First-principles data

Crystal & Symmetry & Case & Method & Remark & Specific surface energy [J m-2] \\
\hline
C2 Hf2 Ti1 & C2/m & (100) facet, film thickness 9.5 Å & vdW-DF3-opt1 & doubtful: it includes the strain energy of another functional's geometry & 2.85 \\
Cu4 Pt5 W1 & P4/mmm & (101) facet, film thickness 10.9 Å & DFT-r2SCAN & - & 2.13 \\
Mg3Rh2NiIn3 & P-62m & (10-10) surface, 13.1 Å film & SevenNet-l3i5 (machine-learned potential) & - & 0.80 \\
Ga3 Ir2 Rh1 Zr3 & P-62m & (10-10) facet, film thickness 6.2 Å & PET-OMat-S (machine-learned potential) & - & 1.92 \\
HfIr2Zn & Fm-3m & (110) surface, 6.6 Å film & optB86b-vdW & doubtful: it includes the strain energy of another functional's geometry & 2.35 \\
Hf2 Sb1 & I4/mmm & (001) facet, film thickness 14.2 Å & HSEsol & doubtful: it includes the strain energy of another functional's geometry & 2.67 \\
CsRbTlBi & Imm2 & (010) surface, 9.4 Å film & DFT-r2SCAN & - & 0.24 \\
Sb2 Sr1 & P2$_{1}$/m & (110) facet, film thickness 9.5 Å & DFT-r2SCAN & - & 0.52 \\
Ag1 Al2 Au2 Ca1 & P-3m1 & (11-20) facet, film thickness 8.9 Å & r²SCAN+SOC & doubtful: it includes the strain energy of another functional's geometry & 1.08 \\
Au1 La1 S1 Sr1 Te2 & Cmcm & (010) facet, film thickness 7.2 Å & TM & doubtful: it includes the strain energy of another functional's geometry & 0.62 \\
O5 Ti1 W1 & Cm & (010) facet, film thickness 3.8 Å & DFT-PBEsol & - & 0.50 \\
MoRuAl4 & Cmmm & (010) surface, 16.9 Å film & LDA (VWN) & doubtful: it includes the strain energy of another functional's geometry & 1.18 \\
Be1 Cs1 F3 & P2$_{1}$2$_{1}$2$_{1}$ & (100) facet, film thickness 4.8 Å & PET-OMAD-S (machine-learned potential) & - & 0.16 \\
Pb2 S3 Se1 Sn2 & R-3m & (10-10) facet, film thickness 6.0 Å & SevenNet-0 (machine-learned potential) & - & 0.24 \\
SrCu4Ga4 & I4/m & (100) surface, 8.3 Å film & DFT-r2SCAN & - & 1.02 \\
Na2TiO3 & C2/c & (001) surface, 7.5 Å film & DFT-r2SCAN & - & 1.06 \\
Ba2 Bi1 Cu3 O6 & P4/mmm & (101) facet, film thickness 7.3 Å & DFT-r2SCAN & - & 0.76 \\
Pd2 Te1 & I4/mmm & (001) facet, film thickness 8.2 Å & DFT-r2SCAN & - & 0.97 \\
Ag5 Se6 Sn1 & C2/m & (010) facet, film thickness 5.8 Å & DFT-HSE06 & doubtful: it includes the strain energy of another functional's geometry & 0.33 \\
Cu1 Fe2 Hf3 & P4/mmm & (110) facet, film thickness 6.6 Å & DFT-HSE06 & doubtful: it includes the strain energy of another functional's geometry & 2.34 \\
Al3 Ga2 O8 & C2/m & (100) facet, film thickness 9.0 Å & DFT-HSE06 & doubtful: it includes the strain energy of another functional's geometry & 1.06 \\
Au5 Ca6 Pd1 & Cmmm & (010) facet, film thickness 22.6 Å & DFT-PBEsol & - & 0.73 \\
GaNbO$_{4}$ (gallium niobate) & Pnc2 & (010) facet, film thickness 7.0 Å & DFT-PBEsol & - & 1.66 \\
In1 Se4 Y8 & I4/m & (101) facet, film thickness 7.5 Å & DFT-PBEsol & - & 1.08 \\